## the gas-phase reaction Pd(dmap)2 → Pd(dmap) + dmap, dmap: 1-dimethylamino-2-propoxo
ωB97M(2)//PBE0-D3(BJ) results
remark: not checked against measurements; far from the other functionals
bond dissociation enthalpy at 298 K: 436.4 kJ/mol

## amorphous InGaZnO4 with a low mass density of 4.75 g cm⁻³, O atom (neighbours Zn at 1.90 Å (which has 4 O), In at 2.07 Å (4 O), In at 2.08 Å (5 O); 2.93 Å from the defect) at interstitial H (charge -1; as H on metal; nearest metals In at 1.8 Å, Ga at 3.0 Å, Ga at 3.0 Å, In at 3.0 Å and Zn at 3.1 Å)
r2SCAN results
remark: such values missed their lab check; a learned potential made the glass; usually not the lowest form at this charge
quadrupole coupling C_Q of ¹⁷O: 3.81 MHz
field-gradient asymmetry η: 0.56

## a 3-atom Ag cluster on Si(111), with one CH3 on each top Si atom, lowest form found, unreacted with the surface
r²SCAN+rVV10 results
remark: this method missed its lab check; may include a change of the surface itself
energy to detach one atom as an isolated adatom: 1.04 eV

## gaseous IrF2(OH)⁻, doublet, anion of: difluoro(hydroxo)iridium
r²SCAN-D4//ωB97X-D3(BJ) results
electronic energy of the quartet relative to the doublet: 0.04 eV

## H interstitial in amorphous In-Ga-Zn-O (In:Ga:Zn = 3:1:2), q = -1, O–H group with O–In = 2.16, 2.17 Å, O–Zn = 2.25 Å, H···O = 1.88 Å to the next O
r2SCAN results
remark: a learned potential made the glass; this method's wavenumbers just missed their lab check
harmonic O-H stretch wavenumber: 3439 cm-1
O-H bond length: 0.981 Å
Bader charge of H: 0.60 e

## alpha-quartz silica, diffusion of interstitial calcium, path: the lowest for long-range travel along one line, charge +2
PBEsol results
remark: not checked against measurements
migration barrier: 0.18 eV
migration volume (positive if pressure raises the barrier): 1.7 Å³
slope of the migration barrier with tensile biaxial strain in the (001) plane: -18 meV/%
slope of the migration barrier with tensile strain under uniaxial stress along [100] (minimum over orientations): -47 meV/%
slope of the migration barrier with tensile strain under uniaxial stress along [100] (maximum over orientations): 12 meV/%

## α-Al2O3 [R-3c], Au on Al's site, charge -2, Au relaxed off the site, no free-carrier scattering, averaged over directions
HSE06 (partly with r²SCAN force constants) + T-matrix and Boltzmann transport results
remark: the same calculation in r2SCAN missed its lab check on dopants that give free carriers; the defect's scattering is probably a little low
lattice thermal conductivity at 300 K (1e17 defects/cm³): 37.3 W/(m K)
lattice thermal conductivity at 300 K (1e18 defects/cm³): 36.8 W/(m K)
lattice thermal conductivity at 300 K (1e19 defects/cm³): 33.9 W/(m K)
lattice thermal conductivity at 300 K (1e20 defects/cm³): 23.4 W/(m K)
lattice thermal conductivity at 300 K (1e21 defects/cm³): 8.51 W/(m K)

## wurtzite gallium nitride, V_Ga-Al_Ga pair, charge state -2, total spin 1/2, approximate point group C1
DD-PBE0 on HSE06 geometries results
net spin on all the Al atoms: 0.00 electrons
net spin on all the Ga atoms: -0.01 electrons
net spin on all the N atoms: 1.01 electrons

## the reaction MoH2* → MoH* + H* on Mo(110)
r²SCAN+rVV10//rev-vdW-DF2 results
remark: this method puts whole depositions too far uphill
reaction energy (each species adsorbed separately): -0.06 eV

## the gas-phase dissociative ionization e⁻ + VO(NH2)3 → VO(NH2)2⁺ + NH2 + 2 e⁻
r²SCAN-D4//ωB97X-D3(BJ) results
remark: not checked against measurements
thermochemical threshold energy at 0 K: 10.85 eV

## bare Ru(0001) surface, reaction Ru(EtCp)2 → C14H17Ru* + H* (by C-H scission; Ru(EtCp)2 = bis(ethylcyclopentadienyl)ruthenium) at a full inhibitor layer of methoxytrimethylsilane (bound by SiMe3(OMe) → SiC4H11O* + ½ H2; 2.5 per nm²), supercell area 1.57 nm², p_gas = 10 Pa
transition-state theory on r²SCAN+rVV10 results
remark: not checked against measurements; an unconfirmed saddle; with estimated vibrations
Arrhenius activation energy of the reaction from the adsorbed state (250 °C): 1.02 eV
log10 of the prefactor of the reaction from the adsorbed state in s⁻¹ (250 °C): 12.8
log10 of the rate constant of the reaction from the adsorbed state in s⁻¹ (250 °C): 3.0
log10 of the reverse rate constant in s⁻¹ (250 °C): 3.2
log10 of the reaction probability per collision (250 °C): -9.5

## elementary step SiHCH3* → SiCH3* + H* at the Co/Si-terminated (100) surface of CoSi
RPBE//rev-vdW-DF2 results
remark: not checked against measurements
reaction energy (each species adsorbed separately): 0.28 eV

## CH3NH2 adsorbed on Al-terminated RuAl(100)
detailed balance with unit sticking on rev-vdW-DF2 results
remark: this method missed its lab check on binding energies; the program warned about an electronic state
log10 of the desorption rate constant in s⁻¹ (200 °C): 5.6
log10 of the desorption rate constant in s⁻¹ (300 °C): 7.5
log10 of the desorption rate constant in s⁻¹ (400 °C): 8.7

## the gas-phase reaction Al(CH3)3 + Si(OH)(CH3)(OSiH3)2 → Al(OSi(CH3)(OSiH3)2)(CH3)2 + CH4, second reactant: a molecular model of a silanol beside a methyl; surface modeled: a low-k organosilicate
ωB97X-D3(BJ) results
H-C distance (new bond in the second product): 1.10 Å
H-C Mayer bond order (new bond in the second product): 1.00

## borophosphosilicate glass with three B and two P to 14 Si (modelled as Si28B6P4O75), one HCl molecule, at one cell's lowest site, centred 3.07 Å from the nearest atom of the undisturbed glass, closest contact H to O 1.88 Å, at rest
r²SCAN+rVV10 results
remark: the glass is a bond-switching model; for the intact gas, which may also react with the glass
Bader charge of the molecule: 0.00 e
bond length in the molecule: 1.295 Å
largest displacement of an atom of the glass: 0.10 Å
strain energy of the glass: 0.05 eV

## wurtzite ZnO co-doped with Li (4.17% of cation sites) and In (4.17% of cation sites), fully relaxed, single Zn44Li2In2O48 SQS
LDA results
remark: not checked against measurements
longitudinal sound speed along c at open circuit: 6.37 km/s